Calculated properties

[LAK on r2SCAN geometries] amorphous InGaZnO4, Ga atom (bonded to 5 O; 2.89 Å from the defect) at interstitial H (charge +1; as a hydroxyl; nearest metals Ga at 2.4 Å, Zn at 2.4 Å, Zn at 2.5 Å, Zn at 2.8 Å and Ga at 2.9 Å) (remark: such values missed their lab check; a learned potential made the glass): NQCC C_Q for Ga-71 = 12.3 MHz